{"formula": "monoclinic zirconium oxide", "case": "complex of La substituting for Zr and Ta substituting for Zr, charge +1, spin 1/2, about C1 symmetry, nucleus: Zr with 7 O at 2.01 to 2.38 Å, 2.22 Å from the atom with the most spin", "xc": "PBEsol on HSE06 geometries", "remark": "not checked against measurements; a lower, rearranged state exists", "⁹¹Zr quadrupole coupling constant CQ [MHz]": 26.8}
{"formula": "reactant adduct in the vapor-phase ligand-exchange step In(C2H5)2(CH3) + Zn(C2H5)2 → In(C2H5)3 + Zn(C2H5)(CH3)", "case": "singlet", "xc": "ωB97X-D3(BJ)", "Zn-C bond distance (bond that forms during the reaction) [Å]": 3.00, "Mayer bond order for the zinc–carbon bond established in the course of the reaction": 0.07}
{"formula": "ZrF4 (β polymorph), (100) surface", "case": "ligand transfer F* + SiHCl(CH3)2 → H* + SiFCl(CH3)2, which hands H to a top Zr atom (originally bonded to 6 F), 1.54 nm² cell", "xc": "RPBE//r2SCAN+rVV10", "remark": "not checked against measurements", "pre-reaction adsorption energy, negative for a bound state [eV]": 0.40, "ΔE (separated reactants → separated products) [eV]": 1.14, "reaction energy with products still adsorbed, relative to the separated reactants [eV]": 1.08, "desorption energy of the gaseous reaction product [eV]": 0.06}
{"formula": "tetragonal hafnium orthosilicate (HfSiO4)", "sg": "I41/amd, No. 141", "case": "complex of Si on the Hf site and an O vacancy, charge -2", "xc": "r2SCAN meta-GGA", "remark": "such values missed their lab check; the frozen core may make Si's shifts 10 to 20% too large", "Si 2p binding energy shift relative to defect-free bulk in the initial-state approximation (single atom 1.2 Å from the defect centre) [eV]": -1.67, "Si 2p binding energy shift relative to defect-free bulk in the initial-state approximation (single atom 2.5 Å from the defect centre) [eV]": -1.61, "Si 2p binding energy shift relative to defect-free bulk in the initial-state approximation (single atom 3.0 Å from the defect centre) [eV]": -1.01, "Si 2p binding energy shift relative to defect-free bulk in the initial-state approximation (single atom 3.2 Å from the defect centre) [eV]": -0.65}
{"formula": "HfCp(NMe2)3 adsorbed on bare GaN(10-10)", "case": "coverage 0.55 per nm², intact", "xc": "rev-vdW-DF2//r2SCAN+rVV10", "remark": "not checked against measurements; partly dissociated, with a bond stretched by over 18%; at best metastable, as a reacted form is lower in r2SCAN+rVV10", "binding energy to the surface (negative if bound) [eV]": -3.08}
{"formula": "adsorbate-free θ-phase TaN(0001) with Ta as the top layer", "case": "ordered monolayer of the carboxylic acid C9H18O2 (R-COOH → RCOO* + ½ H2, R = octyl), 5.38 molecules per nm², 2 per cell", "xc": "BEEF-vdW on rev-vdW-DF2 geometries", "remark": "not checked against measurements", "work function of the unfunctionalized surface [eV]": 5.25}
{"formula": "bare (0001) face of beta-Si3N4", "case": "C atom (bonded to H and 2 C; C-C 1.38 to 1.42 Å) of intact adsorbed HfCp(NMe2)3, coverage 0.67 per nm²", "xc": "HSE06 ΔSCF on r2SCAN+rVV10 geometries", "remark": "not checked against measurements; the surface is metastable, as it has a lower form; partly dissociated, with a bond stretched by over 18%; at best metastable, as a reacted form is lower; less sure, as electrons probably drifted into a level that the hole pulls down", "shift in carbon 1s binding energy from that of carbon bonded to H, 2 C and Hf in gaseous cyclopentadienyltris(dimethylamido)hafnium [eV]": 0.52}
{"formula": "zinc-blende ZnSe", "case": "Sr substituting for Zn", "xc": "HSE06 hybrid DFT", "remark": "not converged with the cell's size", "E_ZPL (electron capture, initial charge +1) [eV]": 2.23, "lattice relaxation energy for electron capture by the +1 charge state [eV]": 0.63, "average vibrational quantum for electron capture by a centre of charge +1 [meV]": 18, "classical electron capture barrier for charge state +1 [eV]": 1.03, "luminescence band maximum for radiative capture of an electron by the defect with charge +1 [eV]": 1.60, "PL band width W(300 K) for electron capture by the +1 state [eV]": 0.43}